Calculated properties

1. LaFe2CoC (P4/mmm): SevenNet-l3i5 (machine-learned potential) bulk modulus 196 GPa
2. Ir4CuAl3 intermetallic (Pmmm, No. 47): r²SCAN bulk modulus 252 GPa
3. Y4SnWS2 (yttrium tin tungsten sulfide) (P2/m, No. 10): PET-OMAD-S (machine-learned potential) bulk modulus 83 GPa
4. CaAuP (calcium gold phosphide) (I-4m2, No. 119): r²SCAN bulk modulus 80 GPa
5. Pd5AuSn3 intermetallic (P63/mcm, No. 193): PET-OMAD-S (machine-learned potential) bulk modulus 145 GPa
6. NbCu2Al intermetallic (Fm-3m, No. 225): PET-OMat-S (machine-learned potential) bulk modulus 148 GPa
7. La3CuTiSe7 (lanthanum copper titanium selenide) (P63, No. 173): PET-OMat-S (machine-learned potential) bulk modulus 50 GPa
8. Bi2ScS4Cl (C2/m): r²SCAN bulk modulus 32 GPa